Ir₅Sn₇ (I4mm, no. 107) / r2SCAN / unscreened plasma energy ħω_pl: 2.7 eV / root mean square electron velocity on the Fermi surface: 0.40 ×10⁶ m/s / N(E_F) for both spins: 0.35 per eV per atom / electron-phonon coupling strength: 0.39 / transport e-ph coupling strength (λ_tr): 0.41 / phonon energy at which the cumulative transport electron-phonon coupling reaches half its total: 11 meV
ScPdGa (Pnma, no. 62) / r2SCAN / ħω_p,a: 5.6 eV / plasma frequency along the b axis: 4.4 eV / Drude plasma energy ħω_p in the c direction: 3.7 eV
D022 HfGa3 (I4/mmm) / PBEsol + SOC / unscreened plasma energy ħω_pl: 5.3 eV / root mean square electron velocity on the Fermi surface: 0.85 ×10⁶ m/s / logarithmic average phonon frequency ω_log: 15 meV / ħω̄_2: 17 meV / λ⟨ω²⟩: 77 meV² / phonon energy at which the cumulative electron-phonon coupling λ(ω) reaches half its total: 16 meV
NiCuSb₂ (P3̄m1, no. 164) / r2SCAN / unscreened plasma energy ħω_pl: 6.2 eV / root mean square electron velocity on the Fermi surface: 0.88 ×10⁶ m/s / N(E_F) for both spins: 0.35 per eV per atom / electron-phonon coupling strength: 0.31 / transport e-ph coupling strength (λ_tr): 0.32 / phonon energy at which the cumulative transport electron-phonon coupling reaches half its total: 14 meV